At the r2SCAN+U+rVV10 level, C2H14CuF8N2O4V2 in P-1 shows a hole effective mass at 4° from the a axis of 5.0 mₑ.
According to r2SCAN+U, LiCr2VO6 in R3 has a m_h* (ab plane) of 5.1 mₑ and an effective hole mass along the crystallographic c axis of 2.4 mₑ.
According to r2SCAN+rVV10, CsNa2CuBr4 in Cmcm has a hole effective mass along the a axis of 1.7 mₑ and an effective hole mass along the crystallographic c axis of 18 mₑ.
According to r2SCAN, TmAcW2N6 in C2/c has a hole mass m_h at 23 degrees from [10−1] of 0.76 mₑ, a b-axis hole effective mass of 1.5 mₑ and a hole mass m_h at 9 degrees from [101] of 2.8 mₑ.